Calculated properties

amorphous As29Ge38Se33 was studied in r2SCAN+rVV10 (remark: a learned potential made the glass), where its volumetric mass density equals 4.748 g cm⁻³, its elastic modulus (E) equals 33.6 GPa, its CN_avg equals 3.07, its mean bond length ⟨d⟩ equals 2.457 angstrom and its formation energy relative to the pure elements equals -0.0380 eV atom⁻¹.
amorphous Si0.5Ca0.33P0.17O1.755 was studied in r²SCAN (remark: a learned potential made the glass), where its static dielectric constant equals 6.99.
Within r²SCAN, amorphous Co69Mo7P24 (remark: a learned potential made the glass) is found to have a volumetric mass density of 8.110 g cm⁻³, a CN_avg of 11.8, a mean bond length ⟨d⟩ of 2.499 angstrom and a formation energy relative to the pure elements of -0.145 eV atom⁻¹.
Within r2SCAN+rVV10, amorphous AlLaOxNy (Al:La = 70:30, O:N = 68:32) (remark: a learned potential made the glass) is found to have a volumetric mass density of 4.353 g cm⁻³, an elastic modulus (E) of 124 GPa, an average coordination number of the cations of 4.88, a mean bond length ⟨d⟩ of 2.118 angstrom and a formation energy relative to the pure elements of -2.72 eV atom⁻¹.
Within r²SCAN, amorphous Si0.75Zn0.14Mg0.11O1.75 (remark: a learned potential made the glass) is found to have a static dielectric constant of 5.32.
amorphous Sn0.8Si0.2O2 was studied in r2SCAN with HSE06's shift (remark: a learned potential made the glass), where its calculated E_g (Tauc) equals 2.68 eV and its n(633 nm) equals 1.950.
amorphous Si64C20H8N8 at 2.433 g/cm³ was studied in r2SCAN with HSE06's shift (remark: a learned potential made the glass; this method failed a lab check: refractive index), where its n(633 nm) equals 3.435.
Within r2SCAN+rVV10, amorphous B70Mg22Si8 oxide (remark: a learned potential made the glass) is found to have a volumetric mass density of 2.203 g cm⁻³, an elastic modulus (E) of 50.9 GPa, an average coordination number of the cations of 3.59, a mean bond length ⟨d⟩ of 1.605 angstrom and a formation energy relative to the pure elements of -2.65 eV atom⁻¹.
Within r²SCAN, amorphous As49Ge19S32 (remark: a learned potential made the glass) is found to have a static dielectric constant of 12.9.
Within r²SCAN, amorphous Si87Ti7Mg6 oxynitride with 39% N (remark: a learned potential made the glass) is found to have an energy of formation (E_form) of -2.086 eV atom⁻¹.
amorphous SiBaZrOxNy (Si:Ba:Zr = 63:27:10, O:N = 78:22) was studied in r2SCAN+rVV10 (remark: a learned potential made the glass), where its volumetric mass density equals 3.793 g cm⁻³, its elastic modulus (E) equals 74.8 GPa, its average coordination number of the cations equals 5.13, its mean bond length ⟨d⟩ equals 2.185 angstrom and its formation energy relative to the pure elements equals -2.70 eV atom⁻¹.
Within r2SCAN+rVV10, amorphous Ge44Sb22Se34 (remark: a learned potential made the glass) is found to have a volumetric mass density of 5.179 g cm⁻³, an elastic modulus (E) of 35.1 GPa, a CN_avg of 3.15, a mean bond length ⟨d⟩ of 2.567 angstrom and a formation energy relative to the pure elements of -0.0191 eV atom⁻¹.
amorphous Si–C–H (57 at.% Si, 36 at.% C and 7 at.% H, mass density 2.591 g cm⁻³) was studied in r2SCAN+rVV10 (remark: a learned potential made the glass), where its elastic modulus (E) equals 197 GPa, its mean bond length ⟨d⟩ equals 2.023 angstrom, its formation energy relative to the pure elements equals 0.209 eV atom⁻¹ and its p equals -4.2 GPa.
Within r2SCAN with HSE06's shift, amorphous Y37Mg31Hf26La6 oxynitride with 34% N (remark: a learned potential made the glass) is found to have a calculated E_g (Tauc) of 3.53 eV and a n(633 nm) of 2.187.
Within r²SCAN, amorphous Al0.77Y0.12K0.11O1.39 (remark: a learned potential made the glass) is found to have a static dielectric constant of 8.05.
Within r2SCAN with HSE06's shift, amorphous Si87Mg13 oxynitride with 27% N (remark: a learned potential made the glass) is found to have a calculated E_g (Tauc) of 5.63 eV and a n(633 nm) of 1.653.